Formula	Symmetry	Case	Functional	Density of states N(E) averaged over approximately EF ± 0.2 eV [states/eV per atom]	Strain energy per atom [meV/atom]	Tension-positive uniaxial stress [GPa]
antiperovskite Sc3InN	Pm-3m	under uniaxial strain of -2.4% in the [110] direction	OFR2	0.467	6.949	-5.439